DFT results

Y2Au2GeSi (P3m1); DFT (r2SCAN); ε2 at 3 eV excluding the intraband (Drude) term: 9.8; ε2 at 5 eV excluding the intraband (Drude) term: 9.7
Ti₅BSb₃ (P6₃/mcm, hexagonal); DFT (r2SCAN); ε2 at 3 eV excluding the intraband (Drude) term: 15; ε2 at 5 eV excluding the intraband (Drude) term: 11
YbAuSi (Imm2, orthorhombic); DFT (r2SCAN); ε2 at 0.5 eV excluding the intraband (Drude) term: 63; ε2 at 0.75 eV excluding the intraband (Drude) term: 41; ε2 at 1 eV excluding the intraband (Drude) term: 20; ε2 at 1.25 eV excluding the intraband (Drude) term: 15; ε2 at 1.5 eV excluding the intraband (Drude) term: 17; ε2 at 2 eV excluding the intraband (Drude) term: 14
CsCl-type LaIn (Pm3̄m, cubic); DFT (r2SCAN); ε2 at 0.5 eV excluding the intraband (Drude) term: 12; ε2 at 0.75 eV excluding the intraband (Drude) term: 33; ε2 at 1 eV excluding the intraband (Drude) term: 56; ε2 at 1.25 eV excluding the intraband (Drude) term: 45; ε2 at 1.5 eV excluding the intraband (Drude) term: 34; ε2 at 2 eV excluding the intraband (Drude) term: 22
TiMnNi₂Ir₂Al₂ (P4̄m2, tetragonal); DFT (r2SCAN); ε2 at 3 eV excluding the intraband (Drude) term: 15; ε2 at 5 eV excluding the intraband (Drude) term: 9.3
Ta₄GeB₃ (P6₃/mmc, hexagonal); DFT (r2SCAN); ε2 at 0.5 eV excluding the intraband (Drude) term: 31; ε2 at 0.75 eV excluding the intraband (Drude) term: 30; ε2 at 1 eV excluding the intraband (Drude) term: 32; ε2 at 1.25 eV excluding the intraband (Drude) term: 32; ε2 at 1.5 eV excluding the intraband (Drude) term: 28; ε2 at 2 eV excluding the intraband (Drude) term: 17
Sc3Cu4Ga2 (P-3m1); DFT (r2SCAN); ε2 at 0.5 eV excluding the intraband (Drude) term: 32; ε2 at 0.75 eV excluding the intraband (Drude) term: 29; ε2 at 1 eV excluding the intraband (Drude) term: 30; ε2 at 1.25 eV excluding the intraband (Drude) term: 32; ε2 at 1.5 eV excluding the intraband (Drude) term: 33; ε2 at 2 eV excluding the intraband (Drude) term: 16
ZnGa12Al6 (R-3); DFT (r2SCAN); ε2 at 3 eV excluding the intraband (Drude) term: 14; ε2 at 5 eV excluding the intraband (Drude) term: 2.7